DFT results

| crystal | symmetry | case | theory | remark | result |
|---|---|---|---|---|---|
| MgNi4Al8 | C2/m | neutral antisite Mg on the Ni sublattice, 26-atom simulation cell, with respect to the elemental phases | HSE | doubtful: it includes the strain energy of another functional's geometry | formation energy 2.7 eV |
| Mn3Co4Ga | I4/mmm | (100) face, thickness t = 4.0 Å | HSE | - | magnetization M 2.5 Bohr magnetons per atom |